Simulation summary

- monoclinic LiSeS7 (space group Cm): PBEsol+D3(BJ)+SOC density of states N(E) averaged over approximately EF ± 0.4 eV 0.265 states/eV per atom
- orthorhombic tantalum niobium germanide TaNbGe (space group Fmmm): DFT-r2SCAN (remark: without LO-TO splitting) highest phonon wavenumber at q = 0 (without LO–TO splitting) 303 1/cm